DFT results

Compound  Symmetry  Theory  Remark  Enthalpy of formation [eV per atom]
C$_{4}$TaTiV$_{2}$  R3m  optB88-vdW  doubtful: it includes the strain energy of another functional's geometry  -0.73